Ta3GaC (Cmcm) by PET-OMAD-S (machine-learned potential) → shear modulus (Hill average) 101.7 GPa, Young's modulus (Hill average) 262.0 GPa, Poisson's ratio (Hill average) 0.288, longitudinal speed of sound in a polycrystal 4.872 km/s, transverse speed of sound in a polycrystal 2.658 km/s, elastic Debye temperature 362.7 K
tetragonal K4OBrI (I4mm) by MACE-MPA-0 (machine-learned potential) → shear modulus (Hill average) 6.67 GPa, Young's modulus (Hill average) 17.33 GPa, elastic constant C11 26.12 GPa, elastic constant C12 6.99 GPa, elastic constant C13 8.26 GPa, elastic constant C33 30.15 GPa
Zn2SnSiO6 (R3) by rigid-ion Morse (force field) → shear modulus (Hill average) 95.91 GPa, Young's modulus (Hill average) 250.9 GPa, elastic constant C11 372.4 GPa, elastic constant C12 146.9 GPa, elastic constant C13 135.4 GPa, elastic constant C33 378.9 GPa
trigonal ordered GaP0.25As0.25Sb0.5 (P3m1) by PET-OMat-S (machine-learned potential) → shear modulus (Hill average) 30.78 GPa, Young's modulus (Hill average) 77.20 GPa, elastic constant C11 94.38 GPa, elastic constant C12 34.46 GPa, elastic constant C13 25.58 GPa, elastic constant C33 110.7 GPa